| crystal | space group | functional | result |
|---|---|---|---|
| MoC3OS2Cl7 | Pc | r²SCAN+U+rVV10 | NN C–C separation 1.39 Å; nearest-neighbour bond length d(Mo–O) 1.65 Å; nearest-neighbour bond length d(C–Cl) 1.68 Å; nearest-neighbour bond length d(C–S) 1.70 Å; nearest-neighbour bond length d(Mo–Cl) 2.35 Å |
| Au3 Ba3 Zn1 | C2/m | r2SCAN | nearest-neighbour bond length d(Au–Zn) 2.61 Å; NN Au–Au separation 2.94 Å; nearest-neighbour bond length d(Ba–Au) 3.37 Å; nearest-neighbour bond length d(Ba–Zn) 3.44 Å |